Computed values

According to vdW-DF, monoclinic Pt$_2$Pd$_2$GeSi$_3$ (space group Pm) (under biaxial strain of +0.5% in the (001) plane) has a calculated energy gap of 0.0 eV.